Calculated properties

According to hybrid DFT (HSE06), In3RhSc3Sn2 (space group P-62m, No. 189) has a calculated E_gap of 0.00 eV. According to DFT (PBEsol), CuS (copper monosulfide) (space group F-43m, No. 216) has a calculated E_gap of 0.00 eV. At the DFT (PBEsol) level, a neutral vacant In site in In3Se8TiZr3 (space group R-3m, No. 166) (30-atom simulation cell) shows a DOS within ~0.4 eV of E_F of 0.494 states/eV per atom. According to MACE-MPA-0 (machine-learned potential), Pb4SnSe2Te3 (space group Imm2) (remark: without LO-TO splitting) has a maximum zone-center phonon frequency (no LO-TO splitting) of 145 1/cm.